Crystal	Space group	Case	Method	Result
Cs2PbS4Zn2	No. 12	-	r²SCAN	mean atomic volume 27.9 Å³ per atom
BaMg2Sb2	No. 15	Se-for-Sb substitution, 1/16 substitution	GAM	maximum local spin moment 0.018 μB
CrRu4V3	No. 229	-	SevenNet-l3i5 (machine-learned potential)	VRH shear modulus G 51.33 GPa; polycrystalline Young's modulus (Hill) 144.0 GPa; maximum zone-centre vibrational frequency of the computational cell 225.4 cm-1; ν (Hill average) 0.402; polycrystalline longitudinal elastic wave velocity vl 5.812 km s⁻¹; transverse wave speed cT in a polycrystalline solid 2.349 km s⁻¹
CuInSiTe4	No. 82	Se-for-Te substitution, 1/20 substitution	PBEsol	substitution energy -0.42 eV